Simulation summary

crystal & space group & case & functional & remark & net magnetic moment [μB per atom] & expt. \\
\hline
Fe3Ni2Pd3Pt2 & Pm & applied [100]–[010] shear of +3.6% & DFT (PBEsol) & - & 1.17 & - \\
CoTi5 & P4/mmm & - & BLYP & doubtful: the smearing may have much effect on the result & 0.00 & - \\
CrFeTa2 & Pm-3m & - & v2-sregTM & doubtful & 0.05 & - \\
GeMnMoV & F-43m & - & SCAN & not the ground state; doubtful & 0.50 & - \\
Lu3Co2Zn & P4/mmm & - & HISS & - & 0.20 & - \\
CoRh5 & P-3m1 & +1% isotropic strain within the (0001) plane & r2SCAN meta-GGA & - & 0.46 & - \\
GeMn3 & P6_3/mmc & 16 GPa & DFT (PBEsol) & - & 0.98 & GeMn3 (D0_22, I4/mmm) at ambient pressure: saturation moment per atom 0.23 μB (298 K, composition Mn3.4Ge) \\
Ba2LuRuO6 & Fm-3m & started as Fm-3m & r2SCAN meta-GGA & - & 0.30 & - \\
ErHO & F-43m & - & r2SCAN meta-GGA & - & 1.00 & - \\
Ba2OsP2 & I4/mmm & 4 GPa & AM05 & - & 0.04 & - \\
AlCo2 & P6_3/mmc & - & vdW-DF-cx & - & 0.59 & - \\
FeHfNi6 & P4/mmm & -1% [001] uniaxial strain & AM05 & - & 0.57 & - \\
Al2Fe2Ir2MnTi & Fmm2 & - & r2SCAN meta-GGA & doubtful: the cells may be in different spin or electronic states, so their differences needn't come from the stated change & 0.65 & - \\
FeMnS2 & P-4m2 & under biaxial strain of -1.5% in the (001) plane, other dimensions fixed & HSEsol & not the ground state; doubtful & 0.25 & - \\
CoFe14Mn & I4/mmm & - & r2SCAN meta-GGA & - & 2.43 & - \\
Br5Rb2V & I4mm & - & WC & - & 0.25 & - \\
Co2FeRh & P4/mmm & - & DFT (PBEsol) & - & 1.49 & - \\
S5SnTeV2 & P3m1 & +1.5% isotropic strain within the (0001) plane & rev-vdW-DF2 & - & 0.13 & - \\
Sr2CuSb2O8 & C2/m & on the lattice of Sr2CuP2O8 & DFT-LDA & - & 0.02 & - \\
vanadium diselenide & P-3m1 & ferromagnetic & rev-vdW-DF2 & doubtful & 0.11 & - \\
GaMn2Nb & Fm-3m & collinear AFM, moments changing sign from one (110) plane to the next & HSE12 & - & 0.00 & - \\
GeSeU & I4/mmm & +1.5% [001] uniaxial strain & PBEsol+SOC & doubtful & 0.45 & - \\
Fe2Mn3NiPt2 & Amm2 & - & DFT (PBEsol) & - & 1.54 & - \\
Co3Ge2Nb3Si & P-62m & same cell size and shape as Nb3Ru3Ge2Si & mBEEF & - & 0.64 & - \\
Cr2N5Nb2V & P-1 & C2/m ordering & r2SCAN meta-GGA & - & 0.64 & - \\
CrHf2N4Ti & Pmm2 & under biaxial strain of +1.6% in the (100) plane, other dimensions fixed & DFT (PBEsol) & doubtful: the k-mesh, or the interpolation on it, may be too coarse & 0.25 & - \\
Co4Ge3Ti & I4/mmm & 9 GPa & mBEEF & - & 0.47 & - \\
Co3FeSc2 & R-3m & under biaxial strain of +1.6% in the (0001) plane, other dimensions fixed & DFT-LDA & - & 0.39 & - \\
CrSSe & P3m1 & same cell size and shape as VSeS & rev-vdW-DF2 & - & 0.70 & - \\
manganese silicon telluride & P-31c & 3 GPa & DFT (PBEsol) & not the ground state & 0.94 & - \\
Fe2TlTe3 & Cmcm & spins up-up-down-down & HSE06 hybrid DFT & - & 0.00 & - \\
CoCuO4 & Cmmm & - & DFT-LDA & - & 0.30 & - \\